DFT results

Formula	System	Theory	Remark	Sn 3d5/2 binding energy (referenced to the vacuum level of the adsorbate-free surface, calibrated to one measured line) [eV]
amorphous InGaZnO4 with 6.9 OH per nm²	Sn atom (in C4H12N2Sn; bonded to 2 N, and to 2 O of the surface) of the adsorbed product of the step O-H* + O-Sn(NMe2)3* → (O)2Sn(NMe2)2* + HNMe2 (earlier: Sn(NMe2)4 binds at O-H and loses NMe2 as HNMe2), coverage 0.86 per nm²	r2SCAN ΔSCF on r2SCAN+rVV10 geometries	its lab check passed, but had no case like this; one small patch, and a learned potential made the glass; the surface is metastable, as it has a lower form; its calibration, in a metal, may not carry over; the product may have lower forms	490.91